Calculated properties

compound, space group, theory, result
Sr2ZrNbO6, P4/m, MACE-MPA-0 (machine-learned potential), wavenumber of the lowest-lying optical phonon at the Brillouin zone centre (negative if imaginary) 20.63 cm^-1
Pt4Ge3Si3, P-6m2, GGA-PBE, atomic volume 17 Å3/atom